Calculated properties

Calculations on BaTi(PO4)2 [C2/c] (temperature: 300) with Boltzmann equation in PET-MAD, on a structure that the potential relaxed and DFT didn't yield a relative contribution of four-phonon processes to the scattering of heat-carrying modes at 300 K, from the Boltzmann transport equation with a machine-learned potential of 14.2 %, a thermal-conductivity-weighted median phonon mean free path at 300 K from the BTE with a machine-learning interatomic potential of 1.9 nm, an a-axis lattice thermal conductivity at 300 K (BTE, machine-learned potential) of 0.87 W/m·K, a bb component of the lattice thermal conductivity tensor at 300 K (BTE with MLIP force constants) of 2.44 W/m·K and a lattice thermal conductivity along [001] at 300 K obtained by solving the BTE with MLIP force constants of 1.27 W/m·K. Calculations on InAlSb₂ [P4̄m2] with a calculation of effective masses (r2SCAN on HSE06's structure, without spin-orbit coupling) yield an energy separation between the CBM and the opposite-spin conduction band edge of 0.00 eV, an energy separation to the next conduction band at the CBM of 0.63 eV, a smallest separation ΔE_min to the next band for near-edge hole states of 0.00 eV, a hole effective mass in the lightest direction of 0.29 m0, a highest hole effective mass in any crystal direction of 0.38 m0 and an energy separation between the VBM and the opposite-spin valence band edge of 0.00 eV. Calculations on hexagonal Al₄SiC₄ with hybrid DFT (HSE06) yield a BTE-calculated κ_latt in the direction of easiest heat flow at 300 K (DFT-HSE06) of 34.97 W/m·K. With r2SCAN0, we obtain for Ruddlesden-Popper SrSm₂Al₂O₇ (remark: 4f levels left out) a theoretical band gap Eg of 6.15 eV. Calculations on stannite CZGS [I4̄2m] with Boltzmann equation in r2SCAN yield an off-diagonal fraction κOD/κL at 300 K (BTE, r2SCAN) of 2.00 %, a lattice thermal conductivity anisotropy ratio κ_max/κ_min at 300 K (BTE, r2SCAN) of 1.15, a lowest directional κL at 300 K (r2SCAN, phonon BTE) of 8.39 W/m·K, a r2SCAN BTE mode-averaged phonon linewidth normalized by frequency at 300 K of 2.40 % and an average lattice thermal conductivity at 300 K (r2SCAN) of 9.2 W/m·K. With DFT (r2SCAN), we obtain for Y₄Ti₃O₁₂ [P1] a magnetic moment of 0.00 μ_B/atom. Calculations on Fe₁₃Pt₃ [Pm3̄m] with DFT (r2SCAN) yield a mass per unit volume of 10.74 g/cm3, a decomposition energy (negative if stable) of 9 meV/atom, a cohesive energy Ec of 5.02 eV per atom and an electronic density of states at the Fermi level N(EF) of 0.46 per eV per atom. With r2SCAN, for the best-conducting or the mean polarisation, we obtain for Ti5CN4 [R-3m] (remark: above a zero of ε1 at 2.24 eV that is too damped to count) an energy of the lowest-lying plasmon mode for the most conducting or the mean polarization of 12.59 eV. Calculations on a RhSnS(010) slab [P2₁/c] with DFT (r2SCAN) yield a surface energy σ of 1.10 J m-2. Calculations on Ti₂(PO₄)₂(SO₄) [Pc] with the Bethe-Salpeter equation (on r2SCAN's bands) yield a lowest singlet exciton binding energy from the Bethe–Salpeter equation of 1.430 eV, an energy of the lowest singlet exciton relative to the lowest triplet of 72.6 meV and a splitting between the lowest singlet and the first non-dark singlet of 0.000 meV. With DFT (r2SCAN), we obtain for hexagonal MnPtGa [P6₃/mmc] a mass per unit volume of 11.75 g/cm3, a decomposition energy (negative if stable) of -38 meV/atom, a cohesive energy Ec of 4.57 eV per atom and an electronic density of states at the Fermi level N(EF) of 0.30 per eV per atom. Calculations on TiV₂O₄ [Cmmm] (temperature: 300) with Boltzmann equation in r2SCAN+U yield a mean phonon Γ/ω (r2SCAN+U, 300 K) of 3.7 % and a relative contribution of phonon coherences to the lattice thermal conductivity at 300 K (BTE, r2SCAN+U) of 2.66 %. With DFT (r2SCAN), we obtain for CuZnGa4 [P4/mmm] a theoretical band gap Eg of 0.00 eV. With DFT (r2SCAN), we obtain for a MgHg₂Se₃(010) slab [Imm2] an E_vac − E_VBM of 6.02 eV. With r2SCAN+rVV10, we obtain for half-Heusler ScNiSb [F-43m] a magnetic moment of 0.00 μ_B/atom. Calculations on AgTaWO6 [Pna21] with hybrid DFT (HSE06) yield a theoretical band gap Eg of 3.96 eV.